Calculated properties

r²SCAN+rVV10 run on α-cristobalite SiO2(101) slab bearing 4.9 single silanols (≡Si-OH) per square nanometer of surface, loss peak (mostly the O-H stretch of OH bonded to Hf; the higher in wavenumber of 2 such) in the infrared difference spectrum (after less before, reacting groups only, field normal to the surface, 20 cm-1 line width) of the step Hf-O-H* + Hf(NMe2)4 → Hf-O-Hf(NMe2)3* + HNMe2 (earlier: HfCl4 binds at O-H and loses Cl as HCl, then H2O replaces the grafted group's Cl with OH, releasing HCl (three times)), 1.6 nm² supercell (remark: such values missed their lab check in r2SCAN+rVV10; the product may have lower forms) finished: harmonic vibrational wavenumber ν̃ = 3928 cm⁻¹
HSE06 at r²SCAN's lattice run on baddeleyite-type HfO2, lutetium–sulfur complex (Lu_Hf–S_O), charge +3, at a 3-fold site of O, C1 symmetry, local vibrational mode: the 2nd highest of 2, mainly a stretch of O-S (remark: its lab check passed, but had no case like this; may lie within the host's longitudinal optical band) finished: ω_harm = 893 cm⁻¹